Computed values

Calculations on Sn on Ge's site in alpha-GeSe (space group Pnma) (with the pure elements as reservoirs) with HSE06 (remark: not checked against measurements) yield a midgap formation energy of -0.39 eV, a most stable charge state with the Fermi level at midgap of 0.00 e and a ΔE$_f$(q = 0) with the Fermi energy at the VBM of -0.39 eV.

Calculations on a substitutional Au impurity at the Mg site in MgO (minimum-energy configuration at every charge state) with HSE06 (remark: the supercell may bias an open shell's anisotropy; not checked against measurements) yield a formation energy relative to the unstrained crystal at -1.5% hydrostatic volume strain, defect charge 0 of 162 meV, a formation energy relative to the unstrained crystal at +1.5% hydrostatic volume strain, defect charge 0 of -155 meV, a ΔE$_f$ at -2% biaxial strain in the (001) plane, lowest-energy defect orientation, q = 0 of 86 meV, a ΔE$_f$ at +2% biaxial strain in the (001) plane, lowest-energy defect orientation, q = 0 of -392 meV, a change in defect formation energy at -1% strain under uniaxial stress along [110] for charge state 0, most favorable orientation of 16 meV and a change in defect formation energy at +1% strain under uniaxial stress along [110] for charge state 0, most favorable orientation of -97 meV.

With LAK + Boltzmann transport with a constant relaxation time, we obtain for NbRh3 (space group P63/mmc) (r2SCAN structure) (remark: the same calculation in r2SCAN missed its lab check on Hall coefficients for a constant mean free path; may not be converged) an initial slope dρ_H/dB of the ordinary Hall resistivity for B ∥ a at 295 K (negative if electron-like) of 2.40 ×10⁻¹⁰ m³/C, a low-field ordinary Hall coeff. (295 K, B ∥ c, n-type negative) of 4.69 ×10⁻¹⁰ m³/C and a direction-averaged ordinary low-field Hall coefficient R$_H$ at 295 K (negative for electrons) of 3.16 ×10⁻¹⁰ m³/C.

With optB88-vdW//rev-vdW-DF2, we obtain for CH$_3$C(CH$_2$)C(CH$_3$)CH$_2$O* dissociation to CH$_3$C(CH$_2$)C(CH$_3$)CHO* + H* at the (10-15) surface of ruthenium (remark: the same calculation in rev-vdW-DF2 missed its lab check) an activation energy (E$_a$) relative to the adsorbed reactant state of 0.82 eV.

With a mean-field microkinetic model on RPBE//rev-vdW-DF2 (worse than guessing on published processes), we obtain for thermal ALD of CuAl2 on Al-terminated θ-CuAl2(001) from [CuCl]3, then Al(CH3CH(CH2)CH3)3 (doses: 10 Pa for 2 s then 100 Pa for 10 s, with 5 s purges) (remark: this model missed its lab check; growth from the precursor alone may be false; saturation is unsure, as dense layers rebuild the surface; no growth of CuAl2; that may be false, as this functional puts deposition too far uphill) a net Al atom uptake per ALD cycle at 400 °C of 0.00 atoms/nm² and a net Cu atom uptake per ALD cycle at 400 °C of 0.029 atoms/nm².

With r²SCAN-D4//ωB97X-D3(BJ), we obtain for the formation of the AsH$_2$⁺/Cl⁻ ion pair in electron collisions with free AsH$_2$Cl molecules (remark: not checked against measurements) a thermochemical threshold at 0 K of 9.21 eV.

Calculations on gaseous Mo(cod) (name: (1,5-cyclooctadiene)molybdenum) with ωB97X-D3(BJ) yield a smallest molybdenum–carbon internuclear separation (central atom to ligand) of 2.087 Å and a longest Mo(center)–C(ligand) distance of 2.096 Å.

Calculations on a substitutional Nb impurity at the Ti site in anatase TiO$_2$ (space group I4$_1$/amd, #141) with DD-RSH-CAM (remark: a further charge may be stable; this method missed its lab check) yield a max. stable charge state q of 1 e and a minimum stable charge q$_{min}$ of 0.00 e.